{"formula": "graphite (0001) substrate", "case": "one impact of a neutral 42 eV Ar atom, incident along the normal, on a line that passes 0.08 Å from C at the top and 1.36 Å from C at the top, slab at 0 K", "xc": "r2SCAN molecular dynamics", "remark": "one trajectory, not a mean", "maximum Ar penetration depth (measured from the highest target atom, negative above it) [Å]": -0.16, "nearest approach of the impinging particle to any carbon atom [Å]": 1.31, "energy of the most energetic C recoil in the target [eV]": 11.29}
{"formula": "vacant O site in amorphous Ga–Zn oxide (Ga:Zn = 1:1)", "case": "sample-averaged", "xc": "DD-PBE0", "remark": "a learned potential made the glass; not checked against measurements", "energy of the conduction band minimum relative to the (+2/0) transition level, between each charge state's most favourable site [eV]": 0.58}
{"formula": "polar orthorhombic (space group No. 29) ZrO2 co-substituted with La (3.12% of cation sites) and Gd (3.12% of cation sites) plus compensating O-site vacancies (1.56% of O sites)", "case": "stress-free, one SQS (Zr30LaGdO63), homogeneous switching, polar layers become spacers and spacers become polar", "xc": "HSE06 on r2SCAN+rVV10 geometries", "remark": "4f levels left out", "calculated Eg (at the transition state) [eV]": 5.08}
{"formula": "β-Si3N4(0001) (NH2: 6.0 nm⁻², NH: 6.0 nm⁻²)", "case": "etch step (*N)2(*NH)Si(SH) + H2O(g) → (*N)2Si(OH)(SH)···*NH2 (H2O adding across the Si-N back bond (to *NH)), 1.50 nm² surface cell", "xc": "HSE06-D3(BJ)//r2SCAN+rVV10", "remark": "not checked against measurements", "E_ads of the reactant (negative if bound) [eV]": -0.40, "reaction energy from separated reactants to product [eV]": 0.80}
{"formula": "bare W(110) surface", "case": "reaction MoCl5 → MoCl4* + Cl* at a full inhibitor layer of acetylacetone (enol) (bound by Hacac → C5H7O2* + ½ H2; 2.7 per nm²), 1.48 nm² supercell", "xc": "optB88-vdW//r2SCAN+rVV10", "remark": "not checked against measurements; an unconfirmed saddle; other bonds change too; the inhibitors move aside, over an unknown barrier", "apparent barrier (transition state vs. separated reactants) [eV]": -0.40, "surface reaction barrier starting from the adsorbed state [eV]": 0.68, "transition-state destabilization by the inhibitor (positive if raised), inhibited minus uninhibited surface at their respective best sites [eV]": 5.59}
{"formula": "gas-phase reaction GaHMe2 → GaHMe + Me", "xc": "PBE0-D3(BJ)", "length of the Ga-C bond to the dissociating ligand before dissociation [Å]": 1.959, "total Wiberg-Mayer bond order to the leaving ligand": 0.90, "relaxed bond force constant k_relaxed for the bond that dissociates [N/m]": 232, "Bader charge of the leaving ligand in the reactant [e]": -0.43, "vertical bond dissociation energy, electronic energy only [kJ/mol]": 359}
{"formula": "gaseous RhMe3⁻", "case": "doublet, anion of: trimethylrhodium", "xc": "ωB97X-D3(BJ)", "shortest centre–ligand Rh–C bond distance [Å]": 1.997, "maximum centre-to-ligand Rh–C distance [Å]": 2.109, "minimum C-Rh-C angle [°]": 94, "largest C–Rh–C bond angle [°]": 151}
{"formula": "amorphous HfO2 film surface with an areal OH density of 6.7/nm²", "case": "reaction Zr(NMe2)4 → ZrC8H24N4(H)* (in which the surface's O-H bond parts, with what it took from the surface in brackets; Zr(NMe2)4 = tetrakis(dimethylamido)zirconium), 1.19 nm² supercell", "xc": "ωB97M-V//r2SCAN+rVV10", "remark": "not checked against measurements; one patch of a glass that a learned potential made", "energy change of reaction from isolated reactants to adsorbed products [eV]": -3.20}
{"formula": "Be/O co-substituted B1-GaN (Be on 8.33% of cation sites, O on 8.33% of anion sites)", "case": "cell and ions relaxed to zero stress, single Ga44Be4N44O4 SQS cell", "xc": "DFT-LDA", "remark": "the same calculation in r2SCAN+rVV10 missed its lab check", "energy difference from the wurtzite phase, E − E_wurtzite [meV per formula unit]": 820.5}
{"formula": "Br⁻ + CCl2Br⁺ ion-pair channel of gas-phase CCl2Br2 under electron impact", "xc": "r2SCAN-D4//ωB97X-D3(BJ)", "remark": "not checked against measurements", "thermochemical threshold at 0 K [eV]": 6.71}
{"formula": "gas-phase dissociation GaH(OMe)⁻ → GaH + OCH3⁻", "xc": "ωB97M-V//ωB97X-D3(BJ)", "remark": "not checked against measurements", "0 K dissociation energy [eV]": 2.29}
{"formula": "rhombohedral indium gallium zinc oxide", "sg": "R3m, #160", "case": "W replacing Zn, ordered approximant, +4 charged defect, excl. free-carrier scattering, directional avg.", "xc": "HSE06 (partly with r2SCAN force constants) + T-matrix and Boltzmann transport", "remark": "the same calculation in r2SCAN missed its lab check on dopants that give free carriers; the defect's scattering is probably a little low; the real, disordered material conducts heat much less well", "defect density threshold for 10% suppression of κph at T = 300 K [cm⁻³]": 9.9e+18, "defect density threshold for 50% suppression of κph at T = 300 K [cm⁻³]": 2e+20}
{"formula": "clean (110) surface of RuAl", "case": "C atom (bonded to H, 2 C and Mg; one of 4 alike) of intact adsorbed MgCp2, 1.00 nm⁻² coverage", "xc": "PBEsol ΔSCF on r2SCAN+rVV10 geometries", "remark": "not checked against measurements; partly dissociated, with a bond stretched by over 18%; at best metastable, as a reacted form is lower", "core-level C 1s binding-energy shift (relative to C bonded to H, 2 C and Mg in gaseous MgCp2, after adding the adsorbate-free surface's work function) [eV]": -1.12}
{"formula": "Cu_5 cluster on NH2/H-terminated Si(100)-(2×1) (one NH2 and one H per dimer, all NH2 on the same side of the dimer row)", "case": "most stable three-dimensional or standing geometry", "xc": "r2SCAN+rVV10", "remark": "may include a change of the surface itself; an atom lies within the surface", "d_min(Cu-Cu) in the cluster [Å]": 2.29, "closest contact with a surface H atom [Å]": 1.63, "net atomic charge summed over the cluster, Bader method [e]": -0.01, "Hirshfeld-partitioned net spin moment on the supported cluster [μB]": 0.0, "energy to detach the cluster from the support with its shape held frozen (positive if bound) [eV]": 6.08}
{"formula": "α-cristobalite SiO2(101) slab bearing 4.9 single silanols (≡Si-OH) per square nanometer of surface", "case": "gain peak (mostly the O-H stretch of OH bonded to Ru and Si) in the infrared difference spectrum (after less before, reacting groups only, field normal to the surface, 20 cm-1 line width) of the step O-H* + RuCp2 → O-Ru(C5H5)* + CpH, cell area 1.6 nm²", "xc": "r2SCAN+rVV10", "remark": "such values missed their lab check in r2SCAN+rVV10; the product may have lower forms", "wave number (harmonic) [cm⁻¹]": 3790}
{"formula": "the reaction CNH2* → NH2* + C* on Ru/Si-terminated CsCl-type RuSi(110)", "xc": "harmonic transition-state theory on RPBE//rev-vdW-DF2", "remark": "the surface itself rearranges", "200 °C forward rate constant, log10(k/s⁻¹)": -0.2, "300 °C forward rate constant, log10(k/s⁻¹)": 2.2, "400 °C forward rate constant, log10(k/s⁻¹)": 3.9}